First-principles data

With DFT-r2SCAN, we obtain for the point defect N(O) (4-fold site) in WIn6O12 (R-3) (4.17% N-doped) an a-axis length of 9.532 angstrom, a c of 9.037 angstrom, an avg. dopant–NN distance (4 neighbors) of 2.269 angstrom and a lattice volume change on a per-atom basis of 0.711 %.
With DFT-PBEsol, we obtain for MnFe3Co3 (Fmm2) an a-axis length of 2.761 angstrom, a b of 3.972 angstrom, a c of 27.68 angstrom, a ρ of 8.734 g/cm^3, an avg. NN distance rNN of 2.410 angstrom and an average bond length from Mn to its 8 closest atoms of 2.415 angstrom.
Calculations on the point defect F(O) (site 2 of 2) in Zr2BiLiO6 (R3) (16.7% F-doped) with DFT-r2SCAN yield an a-axis length of 5.721 angstrom, a c of 13.95 angstrom, an avg. dopant–NN distance (4 neighbors) of 2.426 angstrom and a lattice volume change on a per-atom basis of -0.535 %.
Calculations on Pb substituting for La in MgLa2TiO6 (P21/c) (1 in 8) with DFT-PBEsol yield an a-axis length of 5.520 angstrom, a b of 5.575 angstrom, a c of 9.575 angstrom, an avg. dopant–NN distance (8 neighbors) of 2.603 angstrom and a lattice volume change on a per-atom basis of 0.050 %.
With DFT-r2SCAN, we obtain for the point defect Pb(As) in Ir4La2AsP3 (P-4m2) (site fraction 1/4) an a-axis length of 4.225 angstrom, a c of 9.891 angstrom, an avg. dopant–NN distance (4 neighbors) of 2.594 angstrom and a lattice volume change on a per-atom basis of 1.529 %.
With DFT-r2SCAN, we obtain for a sheet of Sb6SeTe8 an a-axis length of 4.262 angstrom, a b of 11.29 angstrom and a thickness t measured between outermost atomic centres of 7.363 angstrom.
With DFT-r2SCAN, we obtain for the point defect Sb(Pd) in L12 SnPd3 (Pm-3m) (site fraction 1/24) an a-axis length of 4.028 angstrom, an avg. dopant–NN distance (12 neighbors) of 2.884 angstrom and a lattice volume change on a per-atom basis of 1.874 %.
With DFT-PBEsol, we obtain for PtSnO4 (P2/m) an a-axis length of 4.595 angstrom, a b of 3.199 angstrom and a c of 4.670 angstrom.
Calculations on Li substituting for V in D022 VAl3 (I4/mmm) (1 in 9) with DFT-r2SCAN yield an a-axis length of 3.762 angstrom, a c of 8.243 angstrom, an avg. dopant–NN distance (12 neighbors) of 2.775 angstrom and a lattice volume change on a per-atom basis of 0.977 %.
With DFT-r2SCAN, we obtain for Ag substituting for Cd (site 4 of 8) in Cd8S4SeTe3 (Cm) (12.5% Ag) an a-axis length of 16.23 angstrom, a b of 4.229 angstrom, a c of 15.15 angstrom, an avg. dopant–NN distance (4 neighbors) of 2.640 angstrom and a lattice volume change on a per-atom basis of -1.595 %.
With DFT-r2SCAN, we obtain for the point defect Na(Ag) in AgTi2 (I4/mmm) (20% Na-doped) an a-axis length of 2.891 angstrom, a c of 12.55 angstrom, an avg. dopant–NN distance (12 neighbors) of 3.001 angstrom and a lattice volume change on a per-atom basis of 2.368 %.
With DFT-r2SCAN, we obtain for the point defect Cl(P) (9-fold site) in Co6MgP4 (P-6m2) (site fraction 1/12) an a-axis length of 6.513 angstrom, a c of 3.352 angstrom, an avg. dopant–NN distance (9 neighbors) of 2.289 angstrom and a lattice volume change on a per-atom basis of 0.781 %.
Calculations on Hg2AgI5 (P1) with DFT-PBEsol yield an a-axis length of 7.109 angstrom, a b of 7.227 angstrom and a c of 7.807 angstrom.
With DFT-r2SCAN, we obtain for Sn substituting for Nb in rhombohedral KNbO3 (R3m) (1 in 7) an a-axis length of 5.681 angstrom, a c of 6.963 angstrom, an avg. dopant–NN distance (6 neighbors) of 2.061 angstrom and a lattice volume change on a per-atom basis of -0.287 %.
Calculations on Ge substituting for As in Ag3AsSe4 (P-43m) (1 in 4) with DFT-r2SCAN yield an a-axis length of 5.931 angstrom, an avg. dopant–NN distance (4 neighbors) of 2.388 angstrom and a lattice volume change on a per-atom basis of -0.330 %.
With DFT-r2SCAN, we obtain for the point defect Se(Bi) in BiZnSrF (P4/nmm) (site fraction 1/8) an a-axis length of 4.405 angstrom, a c of 9.271 angstrom, an avg. dopant–NN distance (4 neighbors) of 2.690 angstrom and a lattice volume change on a per-atom basis of -1.241 %.
Calculations on the point defect Na(Pb) in B1 lead selenide (site fraction 1/16) with DFT-r2SCAN yield an a-axis length of 6.147 angstrom, an avg. dopant–NN distance (6 neighbors) of 3.057 angstrom and a lattice volume change on a per-atom basis of -1.510 %.
Calculations on the point defect Cu(Ge) in GeAs2Te4 (R-3m) (site fraction 1/4) with r²SCAN+rVV10 yield an a-axis length of 4.060 angstrom, a c of 39.35 angstrom, an avg. dopant–NN distance (6 neighbors) of 2.807 angstrom and a lattice volume change on a per-atom basis of -3.633 %.
With DFT-r2SCAN, we obtain for Ga6PAs2Sb3 (Cm) an a-axis length of 13.74 angstrom, a b of 4.151 angstrom and a c of 11.71 angstrom.
Calculations on the point defect Bi(Se) in AlSeI (C2/m) (site fraction 1/12) with r²SCAN+D3(BJ) yield an a-axis length of 15.06 angstrom, a b of 3.943 angstrom, a c of 7.161 angstrom, an avg. dopant–NN distance (3 neighbors) of 2.806 angstrom and a lattice volume change on a per-atom basis of 1.502 %.
With DFT-r2SCAN, we obtain for the point defect As(Se) (site 1 of 3) in Hg2Cd4S3Se3 (Pmm2) (site fraction 1/6) an a-axis length of 4.212 angstrom, a b of 4.216 angstrom, a c of 18.40 angstrom, an avg. dopant–NN distance (4 neighbors) of 2.607 angstrom and a lattice volume change on a per-atom basis of -0.222 %.
With DFT-r2SCAN, we obtain for the point defect Pb(Na) (8-fold site) in PtNa2Se2 (Cmc21) (site fraction 1/12) an a-axis length of 3.724 angstrom, a b of 10.81 angstrom, a c of 11.32 angstrom, an avg. dopant–NN distance (8 neighbors) of 3.164 angstrom and a lattice volume change on a per-atom basis of 1.151 %.
With DFT-r2SCAN, we obtain for the point defect W(Zr) (site 2 of 2) in NbZr4C5 (I4/mmm) (12.5% W-doped) an a-axis length of 3.270 angstrom, a c of 23.09 angstrom, an avg. dopant–NN distance (6 neighbors) of 2.277 angstrom and a lattice volume change on a per-atom basis of -2.542 %.
Calculations on BiIn2LaSe4 (P2/m) with DFT-r2SCAN yield an a-axis length of 7.488 angstrom, a b of 4.327 angstrom and a c of 7.965 angstrom.
Calculations on the point defect Pd(Cu) (next to 6 Ag and 6 Cu) in Cu7Ag2 (R-3) (site fraction 1/28) with DFT-r2SCAN yield an a-axis length of 4.604 angstrom, a c of 19.08 angstrom, an avg. dopant–NN distance (12 neighbors) of 2.683 angstrom and a lattice volume change on a per-atom basis of 0.916 %.
With DFT-HSE06, we obtain for the point defect Sb(Pb) in Hf2PbBaO6 (Amm2) (site fraction 1/4) an a-axis length of 8.319 angstrom, a b of 5.868 angstrom, a c of 5.935 angstrom, an average distance from the impurity site to its closest neighbour of 2.025 angstrom and a lattice volume change on a per-atom basis of 0.144 %.
With DFT-r2SCAN, we obtain for Ga7BAs4Sb4 (Amm2) an a-axis length of 4.092 angstrom, a b of 8.185 angstrom and a c of 23.21 angstrom.
Calculations on the point defect P(As) (site 2 of 2) in In7As4Sb3 (R3) (site fraction 1/8) with DFT-r2SCAN yield an a-axis length of 11.75 angstrom, a c of 10.88 angstrom, an avg. dopant–NN distance (4 neighbors) of 2.590 angstrom and a lattice volume change on a per-atom basis of -0.848 %.
Calculations on the point defect Ru(Ti) in ordered TiCl1.5I1.5 (Amm2) (site fraction 1/8) with r²SCAN+D3(BJ) (remark: doubtful: the cells may differ in a second way, such as a distortion that only some of them made, so their differences needn't come from the stated change) yield an a-axis length of 6.084 angstrom, a b of 11.73 angstrom, a c of 6.929 angstrom, an avg. dopant–NN distance (7 neighbors) of 2.566 angstrom and a lattice volume change on a per-atom basis of 0.352 %.
Calculations on the point defect As(Bi) in BiBO3 (bismuth orthoborate) (P21/c) (site fraction 1/8) with DFT-HSE06 yield an a-axis length of 6.632 angstrom, a b of 5.089 angstrom, a c of 8.389 angstrom, an avg. dopant–NN distance (6 neighbors) of 2.348 angstrom and a lattice volume change on a per-atom basis of 0.439 %.
Calculations on an isolated sheet of InSiTe3 with DFT-r2SCAN yield an a-axis length of 7.111 angstrom and a thickness t measured between outermost atomic centres of 3.777 angstrom.
Calculations on the point defect Sb(Sn) (site 1 of 3) in Sn3HfS3Se5 (P3m1) (site fraction 1/9) with r²SCAN+D3(BJ) yield an a-axis length of 3.753 angstrom, a c of 24.53 angstrom, an avg. dopant–NN distance (6 neighbors) of 2.698 angstrom and a lattice volume change on a per-atom basis of 0.393 %.